At the r2SCAN+rVV10 level, InAgGeSe4 (space group I-4) (600 K) shows a lattice thermal conductivity (kL) of 0.77 W/m-K, a lattice thermal conductivity without isotope scattering of 0.77 W/m-K, a lattice thermal conductivity of a polycrystal with 100 nm grains of 0.59 W/m-K, a lattice thermal diffusivity αL of 0.52 mm²/s, a ρc_v of 1.50 MJ/(m³ K) and a heat-capacity-weighted anharmonic linewidth (% of frequency) of 5.9.
According to r2SCAN + spin-orbit coupling, holes in YbCs2Cl4 (space group I4/mmm) (remark: The undoped crystal's own electrons and holes change the coefficient by 10 μV/K or more up to 10¹⁹ per cm³ at 300 K, up to 10²¹ at 600 K and up to 10²¹ at 900 K, and the second set's often at heavier doping and lower temperature too. Those values, of which some even have their sign reversed, hang on the gap, and on giving electrons and holes the same relaxation time. r2SCAN usually makes a gap too narrow. HSE06 gives these bands a gap of 2.19 eV; The holes are so heavy that they may hop rather than move in bands, which the calculation assumes) has a Seebeck coefficient at room temperature and a carrier concentration of 1e+18 cm⁻³ of -462 μV K⁻¹, a Seebeck coefficient at room temperature and a carrier concentration of 1e+19 cm⁻³ of 456 μV K⁻¹, a Seebeck coefficient at room temperature and a carrier concentration of 1e+20 cm⁻³ of 448 μV K⁻¹ and a Seebeck coefficient at room temperature and a carrier concentration of 1e+21 cm⁻³ of 251 μV K⁻¹.
At the r2SCAN meta-GGA level, ZnGeO3 (space group Pnma) shows a maximum phonon frequency of 781 cm-1, a maximum longitudinal phonon frequency at the Gamma point of 781 cm-1, a mean phonon frequency of 376 cm-1, a first-moment Debye temperature of 721 K, a widest phononic band gap of 0 cm-1 and an energy of zero-point lattice vibrations of 69.9 meV atom⁻¹.
According to r2SCAN meta-GGA, TbNaP2S6 (space group P-1) (300 K) has a median heat-carrier MFP of 18 nm, a median group speed of heat-conducting phonon modes of 2.2 km/s and a median lifetime of heat-carrying phonons of 7.2 ps.
According to r2SCAN+rVV10, MnCsP (space group P4/nmm) (600 K) has a frequency ω at which the normalized cumulative κL reaches 50% of 42 cm-1 and a frequency ω at which the normalized cumulative κL reaches 90% of 153 cm-1.
At the r2SCAN + spin-orbit coupling level, holes in CaSnSeS (space group Pmm2) (remark: The undoped crystal's own electrons and holes change the coefficient by 10 μV/K or more up to 10¹⁸ per cm³ at 300 K, up to 10¹⁹ at 600 K and up to 10¹⁹ at 900 K, and the second set's often at heavier doping and lower temperature too. Those values hang on the gap, and on giving electrons and holes the same relaxation time. r2SCAN usually makes a gap too narrow. HSE06 gives these bands a gap of 0.13 eV) shows a (PF/τ)_max (300 K, abs(S) ≥ 100 μV/K) of 2.2 ×10¹⁰ W/(m K² s) and a (PF/τ)_max (600 K, abs(S) ≥ 100 μV/K) of 8.2 ×10¹⁰ W/(m K² s).
At the r2SCAN+rVV10 level, CoK2S2 (space group Ibam) (300 K) shows a phonon frequency below which 50% of the heat is carried for a grain size of 100 nm of 53 cm-1 and a phonon frequency below which 90% of the heat is carried for a grain size of 100 nm of 124 cm-1.
At the r2SCAN meta-GGA level, BaRh2Ge4S6 (space group Pbca) shows an avg. on-site spring constant k of Ba of 56 N/m, an avg. on-site spring constant k of Rh of 268 N/m, an avg. on-site spring constant k of Ge of 195 N/m and an avg. on-site spring constant k of S of 140 N/m.